Simulation summary

- ordered In0.6Al0.4As0.4Sb0.6 (Cm), Zn substituting for Al (Zn_Al) (site 2 of 2), 1 in 6: r2SCAN substitution energy 0.34 eV
- tungsten hafnium telluride WHfTe4 (Cm): rVV10 formation energy -0.23 eV per atom
- Ta-Pd-Au compound Ta2Pd9Au (P4/mmm), neutral antisite Pd on the Ta sublattice (Pd_Ta), 24-atom cell, from the pure elements: OFR2 (remark: doubtful: it includes the strain energy of another functional's geometry) formation energy 2.11 eV
- magnesium manganese fluoride MgMnF4 (C2/c), (010) face, 10.8 Å film: r2SCAN+rVV10 surface energy 0.59 J/m²